| compound | method | TS Ta···F distance (bond cleavage) [angstrom] | TS imaginary mode frequency with a frozen slab (absolute value) [cm⁻¹] | net adsorbate charge at the transition state from Bader analysis [e] | ZPE(TS) − ZPE(reactant state) [eV] |
|---|---|---|---|---|---|
| dissociation of Ta(NH₃)F₂* into Ta(NH₃)F* and F* on N-terminated ε-TaN(10-11) | rev-vdW-DF2 | 2.69 | 96 | 0.33 | -0.02 |